Calculated properties

At the DFT-r2SCAN level, CaBiO2F (P21/m) shows an electron polaron coupling constant α of 2.96, an electron polaron binding energy of 164 meV, a polaron mass for electrons of 2.0 m0 and a mean longitudinal optical phonon energy of 53 meV.
At the r2SCAN with spin–orbit coupling level, hole transport in Ag3Ga3SiSe8 (P-4) shows a Seebeck coefficient at 900 K and a carrier concentration of 1e+18 cm⁻³ of 739 μV/K, a Seebeck coefficient at 900 K and a carrier concentration of 1e+19 cm⁻³ of 541 μV/K, a Seebeck coefficient at 900 K and a carrier concentration of 1e+20 cm⁻³ of 343 μV/K and a Seebeck coefficient at 900 K and a carrier concentration of 1e+21 cm⁻³ of 145 μV/K.
According to r2SCAN+rVV10, Ag2HgGeTe2S2 (Fmm2) has an E_f of -0.15 eV/atom.
According to DFT-r2SCAN, shandite Co3InSnS2 has a Δa/a (%) per 1% ΔV/V of 0.29 and a percent change in lattice parameter c per 1% change in volume of 0.42.